When Ti2CaBaO6 in I-42m, No. 121 is calculated with SevenNet-0 (machine-learned potential), the softest optical mode frequency at q = 0 (negative if unstable) is -168.7 cm⁻¹.
We ran rSCAN on InBP2 in P-4m2, No. 115 and found that its softest optical mode frequency at q = 0 (negative if unstable) is 134.0 cm⁻¹.
When Zn3SeTe2 in Imm2, No. 44 is calculated with MACE-MPA-0 (machine-learned potential), the softest optical mode frequency at q = 0 (negative if unstable) is 55.02 cm⁻¹.
We ran SevenNet-l3i5 (machine-learned potential) on WScSiGe in Pmc2_1, No. 26 (remark: doubtful: it relaxed to a cell whose proportions differ from the given one's by over 8%) and found that its softest optical mode frequency at q = 0 (negative if unstable) is 84.72 cm⁻¹.
We ran LDA+U on Cu2O (cuprous oxide) in Pn-3m, No. 224 (uniaxial strain ε = +0.75% along [001]) and found that its softest optical mode frequency at q = 0 (negative if unstable) is 62.88 cm⁻¹.
When CuAu-ordered InAlAs2 in P-4m2, No. 115 is calculated with DFT (PBEsol), the softest optical mode frequency at q = 0 (negative if unstable) is 67.51 cm⁻¹.
When OsCrW2O12 in Imm2, No. 44 is calculated with PET-OMat-S (machine-learned potential), the softest optical mode frequency at q = 0 (negative if unstable) is 34.58 cm⁻¹.
When Cs2SeBr6 (cesium hexabromoselenate) in Fm-3m, No. 225 (uniaxial strain ε = +1.2% along [111]) is calculated with DFT (PBEsol), the softest optical mode frequency at q = 0 (negative if unstable) is 36.31 cm⁻¹, the mean clamped-ion dielectric constant is 4.459, the static refractive index n(0) averaged over directions is 2.112 and the ne − no is -0.023.